Calculated properties

Crystal	Method	Remark	log10 of the desorption rate constant in s⁻¹ at 200 °C	log10 of the desorption rate constant in s⁻¹ at 300 °C	log10 of the desorption rate constant in s⁻¹ at 400 °C
c-C(CHCH3)CHCHCHCH/Ru(0001)	detailed balance with unit sticking on r2SCAN+rVV10//rev-vdW-DF2	the same calculation in rev-vdW-DF2 missed its lab check on binding energies	-25.8	-18.0	-12.5
c-CH2CH2CH2CH2CH2/Ir(111)	detailed balance with unit sticking on optB88-vdW//rev-vdW-DF2	the same calculation in rev-vdW-DF2 missed its lab check on binding energies	8.8	10.1	10.9